{"compound": "wz-ZnO alloyed with Se at an anion fraction of 4.17%", "system": "stress-free, Zn48O46Se2 cell", "method": "r2SCAN+rVV10", "remark": "this method missed its lab check", "ε∞ (E ⊥ c)": 4.55, "ε∞ parallel to c": 4.68}
{"compound": "wurtzite GaN co-doped with Zn (4.17% of cation sites) and Nb (2.08% of cation sites)", "system": "stress-free, one quasi-random Ga45Zn2NbN48 cell", "method": "PBEsol", "remark": "the same calculation in r2SCAN+rVV10 missed its lab check", "ε∞ (E ⊥ c)": 6.04, "ε∞ parallel to c": 6.27}
{"compound": "wurtzite ZnO with Ca on 25% of the cation sites", "system": "stress-free, one quasi-random Zn36Ca12O48 cell", "method": "r2SCAN", "remark": "the same calculation in r2SCAN+rVV10 missed its lab check", "ε∞ (E ⊥ c)": 3.90, "ε∞ parallel to c": 3.92}
{"compound": "wurtzite-type Al₀.₇₅Sc₀.₂₅N with lanthanum substituted on 8.33% of the cation sites", "system": "(0001) film at +2% biaxial strain, one quasi-random Al32Sc12La4N48 cell", "method": "LDA", "remark": "the same calculation in r2SCAN+rVV10 missed its lab check", "ε∞ (E ⊥ c)": 5.77, "ε∞ parallel to c": 5.97}
{"compound": "wurtzite Al0.75Sc0.25N with Mg on 4.17% of the cation sites and Zr on 4.17% of the cation sites", "system": "stress-free, one quasi-random Al32Sc12Zr2Mg2N48 cell", "method": "r2SCAN", "remark": "the same calculation in r2SCAN+rVV10 missed its lab check", "ε∞ (E ⊥ c)": 4.94, "ε∞ parallel to c": 5.17}
{"compound": "wurtzite Al₀.₆₇Sc₀.₃₃N co-doped with Ca (2.08% of cation sites) and Ti (2.08% of cation sites)", "system": "stress-free, one quasi-random Al30Sc16TiCaN48 cell", "method": "HSE06", "remark": "the same calculation in r2SCAN+rVV10 missed its lab check", "ε∞ (E ⊥ c)": 4.82, "ε∞ parallel to c": 5.06}
{"compound": "wurtzite-type GaN with dysprosium substituted on 33.3% of the cation sites", "system": "stress-free, one quasi-random Ga32Dy16N48 cell", "method": "HSE06", "remark": "the same calculation in r2SCAN+rVV10 missed its lab check", "ε∞ (E ⊥ c)": 5.65, "ε∞ parallel to c": 5.72}
{"compound": "wurtzite-type AlN with scandium substituted on 12.5% of the cation sites", "system": "stress-free, one quasi-random Al42Sc6N48 cell", "method": "HSE06", "remark": "the same calculation in r2SCAN+rVV10 missed its lab check", "ε∞ (E ⊥ c)": 4.37, "ε∞ parallel to c": 4.56}
{"compound": "wurtzite ZnO with Be on 16.7% of the cation sites", "system": "stress-free, one quasi-random Zn40Be8O48 cell", "method": "r2SCAN+rVV10", "remark": "this method missed its lab check", "ε∞ (E ⊥ c)": 4.00, "ε∞ parallel to c": 4.09}
{"compound": "wurtzite-type ZnO with magnesium substituted on 50% of the cation sites", "system": "(0001) film at -2% biaxial strain, one quasi-random Zn24Mg24O48 cell", "method": "r2SCAN", "remark": "the same calculation in r2SCAN+rVV10 missed its lab check", "ε∞ (E ⊥ c)": 3.36, "ε∞ parallel to c": 3.46}
{"compound": "wurtzite Zn₀.₆₇Mg₀.₃₃O doped with Sc (4.17% of cation sites), charge-compensated by cation vacancies (2.08% of cation sites)", "system": "stress-free, one quasi-random Zn29Mg16Sc2O48 cell", "method": "HSE06", "remark": "the same calculation in r2SCAN+rVV10 missed its lab check", "ε∞ (E ⊥ c)": 3.30, "ε∞ parallel to c": 3.36}
{"compound": "wurtzite GaN with substitutional Be (2.08% of cations) and substitutional O (2.08% of anions)", "system": "stress-free, one quasi-random Ga47BeN47O cell", "method": "HSE06", "remark": "the same calculation in r2SCAN+rVV10 missed its lab check", "ε∞ (E ⊥ c)": 5.03, "ε∞ parallel to c": 5.16}
{"compound": "wurtzite Al₀.₇₅Sc₀.₂₅N doped with Si (12.5% of cation sites), charge-compensated by cation vacancies (4.17% of cation sites)", "system": "stress-free, one quasi-random Al28Sc12Si6N48 cell", "method": "HSE06", "remark": "the same calculation in r2SCAN+rVV10 missed its lab check", "ε∞ (E ⊥ c)": 4.63, "ε∞ parallel to c": 4.79}
{"compound": "wurtzite AlN with substitutional Be (8.33% of cations) and substitutional O (8.33% of anions)", "system": "stress-free, one quasi-random Al44Be4N44O4 cell", "method": "PBEsol", "remark": "the same calculation in r2SCAN+rVV10 missed its lab check", "ε∞ (E ⊥ c)": 4.42, "ε∞ parallel to c": 4.63}
{"compound": "wurtzite-type Al₀.₈₃Sc₀.₁₇N with lanthanum substituted on 4.17% of the cation sites", "system": "stress-free, one quasi-random Al38Sc8La2N48 cell", "method": "PBEsol", "remark": "the same calculation in r2SCAN+rVV10 missed its lab check", "ε∞ (E ⊥ c)": 5.30, "ε∞ parallel to c": 5.46}
{"compound": "wurtzite Al₀.₆₇Sc₀.₃₃N with substitutional Zn (8.33% of cations) and substitutional O (8.33% of anions)", "system": "stress-free, one quasi-random Al28Sc16Zn4N44O4 cell", "method": "HSE06", "remark": "the same calculation in r2SCAN+rVV10 missed its lab check", "ε∞ (E ⊥ c)": 4.72, "ε∞ parallel to c": 4.97}
{"compound": "wurtzite-type AlN with lutetium substituted on 8.33% of the cation sites", "system": "stress-free, one quasi-random Al44Lu4N48 cell", "method": "PBEsol", "remark": "the same calculation in r2SCAN+rVV10 missed its lab check", "ε∞ (E ⊥ c)": 4.80, "ε∞ parallel to c": 5.03}
{"compound": "wurtzite AlN co-doped with Be (4.17% of cation sites) and Sn (4.17% of cation sites)", "system": "stress-free, one quasi-random Al44Be2Sn2N48 cell", "method": "LDA", "remark": "the same calculation in r2SCAN+rVV10 missed its lab check", "ε∞ (E ⊥ c)": 4.59, "ε∞ parallel to c": 4.83}
{"compound": "wurtzite GaN with Sr on 8.33% of the cation sites and Ge on 8.33% of the cation sites", "system": "stress-free, one quasi-random Ga40Sr4Ge4N48 cell", "method": "r2SCAN", "remark": "the same calculation in r2SCAN+rVV10 missed its lab check", "ε∞ (E ⊥ c)": 5.66, "ε∞ parallel to c": 5.82}
{"compound": "wurtzite-type ZnO with beryllium substituted on 41.7% of the cation sites", "system": "stress-free, one quasi-random Zn28Be20O48 cell", "method": "LDA", "remark": "the same calculation in r2SCAN+rVV10 missed its lab check", "ε∞ (E ⊥ c)": 3.91, "ε∞ parallel to c": 4.01}
{"compound": "wurtzite-type ZnO with beryllium substituted on 8.33% of the cation sites", "system": "(0001) film at +2% biaxial strain, one quasi-random Zn44Be4O48 cell", "method": "PBEsol", "remark": "the same calculation in r2SCAN+rVV10 missed its lab check", "ε∞ (E ⊥ c)": 4.88, "ε∞ parallel to c": 4.90}
{"compound": "wurtzite GaN co-doped with Mg (16.7% of cation sites) and Nb (8.33% of cation sites)", "system": "stress-free, one quasi-random Ga36Mg8Nb4N48 cell", "method": "LDA", "remark": "the same calculation in r2SCAN+rVV10 missed its lab check", "ε∞ (E ⊥ c)": 6.02, "ε∞ parallel to c": 6.21}
{"compound": "wurtzite AlN co-doped with Li (8.33% of cation sites) and Ti (16.7% of cation sites)", "system": "stress-free, one quasi-random Al36Ti8Li4N48 cell", "method": "PBEsol", "remark": "the same calculation in r2SCAN+rVV10 missed its lab check", "ε∞ (E ⊥ c)": 5.41, "ε∞ parallel to c": 5.78}
{"compound": "wurtzite-type Al₀.₇₅Sc₀.₂₅N with boron substituted on 8.33% of the cation sites", "system": "(0001) film at -3% biaxial strain, one quasi-random Al32Sc12B4N48 cell", "method": "PBEsol", "remark": "the same calculation in r2SCAN+rVV10 missed its lab check", "ε∞ (E ⊥ c)": 5.35, "ε∞ parallel to c": 5.57}
{"compound": "wurtzite ZnO with Ga on 4.17% of the cation sites and compensating vacancies on 2.08% of the cation sites", "system": "stress-free, one quasi-random Zn45Ga2O48 cell", "method": "r2SCAN", "remark": "the same calculation in r2SCAN+rVV10 missed its lab check", "ε∞ (E ⊥ c)": 4.26, "ε∞ parallel to c": 4.32}
{"compound": "wurtzite-type GaN with indium substituted on 33.3% of the cation sites", "system": "(0001) film at -1% biaxial strain, one quasi-random Ga32In16N48 cell", "method": "PBEsol", "remark": "the same calculation in r2SCAN+rVV10 missed its lab check", "ε∞ (E ⊥ c)": 6.76, "ε∞ parallel to c": 7.05}
{"compound": "wurtzite-type AlN with lanthanum substituted on 33.3% of the cation sites", "system": "(0001) film at +2% biaxial strain, one quasi-random Al32La16N48 cell", "method": "r2SCAN+rVV10", "remark": "this method missed its lab check", "ε∞ (E ⊥ c)": 6.01, "ε∞ parallel to c": 5.95}
{"compound": "wurtzite-type ZnO with magnesium substituted on 66.7% of the cation sites", "system": "(0001) film at +1% biaxial strain, one quasi-random Mg32Zn16O48 cell", "method": "LDA", "remark": "the same calculation in r2SCAN+rVV10 missed its lab check", "ε∞ (E ⊥ c)": 3.43, "ε∞ parallel to c": 3.52}
{"compound": "wurtzite-type Al₀.₆₇Sc₀.₃₃N with yttrium substituted on 8.33% of the cation sites", "system": "(0001) film at -3% biaxial strain, one quasi-random Al28Sc16Y4N48 cell", "method": "r2SCAN+rVV10", "remark": "this method missed its lab check", "ε∞ (E ⊥ c)": 5.22, "ε∞ parallel to c": 5.34}
{"compound": "wurtzite GaN with La on 16.7% of the cation sites", "system": "(0001) film at -2% biaxial strain, one quasi-random Ga40La8N48 cell", "method": "PBEsol", "remark": "the same calculation in r2SCAN+rVV10 missed its lab check", "ε∞ (E ⊥ c)": 6.70, "ε∞ parallel to c": 6.96}
{"compound": "wurtzite GaN co-doped with Mg (8.33% of cation sites) and Ge (8.33% of cation sites)", "system": "stress-free, one quasi-random Ga40Mg4Ge4N48 cell", "method": "r2SCAN+rVV10", "remark": "this method missed its lab check", "ε∞ (E ⊥ c)": 5.35, "ε∞ parallel to c": 5.51}
{"compound": "wurtzite Al0.75Sc0.25N with Zn on 8.33% of the cation sites and Hf on 8.33% of the cation sites", "system": "stress-free, one quasi-random Al28Sc12Hf4Zn4N48 cell", "method": "PBEsol", "remark": "the same calculation in r2SCAN+rVV10 missed its lab check", "ε∞ (E ⊥ c)": 5.66, "ε∞ parallel to c": 6.04}